First-principles data

Formula, Space group, Method, Calculated smallest direct gap [eV]
K2AsF5, I4mm, QSGW, 9.745